formula; case; functional; widest angle at molybdenum between Mo–C and Mo–N bonds [°]
gaseous Mo(CO)5(N2)⁺; doublet, cation of: pentacarbonyl(dinitrogen)molybdenum; ωB97X-D3(BJ); 180